epsilon-Mn4N was studied in mBEEF, where its density of states within about 0.2 eV of the Fermi energy equals 0.907 states/eV per atom, its near-E_F spin polarization equals -70.12 % and its maximum local spin moment equals 3.921 Bohr magnetons. In the lab, it shows an ordered moment of 3.85 μB (ε, for Mn, 77 K, Mn I site, neutron diffraction).
Within DFT-PBEsol, ZrTiAg in I4mm, no. 107 (+2% strain applied along the [100] axis) is found to have a density of states within about 0.2 eV of the Fermi energy of 0.660 states/eV per atom, a Fermi velocity averaged over the Fermi surface of 3.333 10⁵ m/s, an E_strained − E_unstrained of 2.056 meV/atom and a uniaxial stress (+ tensile, − compressive) of 1.938 GPa.
TaIrSi2 in Pmc21, no. 26 was studied in DFT (LDA), where its density of states within about 0.2 eV of the Fermi energy equals 0.321 states/eV per atom.
Within mBEEF, Cu2STe in R3m is found to have a density of states within about 0.2 eV of the Fermi energy of 0.801 states/eV per atom and a Fermi velocity averaged over the Fermi surface of 4.577 10⁵ m/s.
Within LDA (VWN), Cu3O in P-31m, no. 162 (pressure: 12 GPa) is found to have a density of states within about 0.2 eV of the Fermi energy of 0.219 states/eV per atom.
Within DFT-HSE06, PtTe2 in I4/mmm, no. 139 is found to have a density of states within about 0.2 eV of the Fermi energy of 0.563 states/eV per atom.
TiTaNb6 in Amm2, no. 38 was studied in DFT-r2SCAN, where its density of states within about 0.2 eV of the Fermi energy equals 1.401 states/eV per atom.
FePd2Rh in I-4m2 (at 4 GPa) was studied in r²SCAN+rVV10, where its density of states within about 0.2 eV of the Fermi energy equals 0.913 states/eV per atom, its Fermi velocity averaged over the Fermi surface equals 2.971 10⁵ m/s, its near-E_F spin polarization equals -34.18 % and its maximum local spin moment equals 3.409 Bohr magnetons.
Within DFT-PBEsol, MgYAu2 in Fm-3m, no. 225 is found to have a density of states within about 0.2 eV of the Fermi energy of 0.532 states/eV per atom, a Fermi velocity averaged over the Fermi surface of 7.301 10⁵ m/s, a direction-averaged Drude plasma frequency of 6.585 eV and a direction-averaged resistivity scaling figure of merit (ρ_0λ) of 9.535 10⁻¹⁶ Ω m².
Cr2Mn in Cmcm, no. 63 was studied in DFT-PBEsol, where its density of states within about 0.2 eV of the Fermi energy equals 1.224 states/eV per atom.
ordered Hf0.5Ti0.5Ni3 in Cmmm, no. 65 was studied in r²SCAN+rVV10, where its density of states within about 0.2 eV of the Fermi energy equals 0.696 states/eV per atom.
SrAgIn in Imm2, no. 44 was studied in DFT-PBEsol, where its density of states within about 0.2 eV of the Fermi energy equals 0.550 states/eV per atom, its G_Hill equals 20.27 GPa, its E_VRH equals 53.11 GPa, its ν (Hill average) equals 0.310, its polycrystalline longitudinal sound velocity equals 3.370 km s⁻¹ and its v_t (polycrystal) equals 1.768 km s⁻¹.
Within r²SCAN-L, TiNb2Si2C5 in P3m1 is found to have a density of states within about 0.2 eV of the Fermi energy of 0.373 states/eV per atom.
Within DFT (LDA), MoVS2Se2 in P3m1, no. 156 (pressure: 4 GPa) is found to have a density of states within about 0.2 eV of the Fermi energy of 0.491 states/eV per atom, a near-E_F spin polarization of -9.84 % and a maximum local spin moment of 0.276 Bohr magnetons.
Within r²SCAN+SOC, TaCuZn2 in P4/mmm is found to have a density of states within about 0.2 eV of the Fermi energy of 0.355 states/eV per atom and a Fermi velocity averaged over the Fermi surface of 6.875 10⁵ m/s.
Within DFT-HSE06, LaIr in R-3m, no. 166 is found to have a density of states within about 0.2 eV of the Fermi energy of 0.517 states/eV per atom.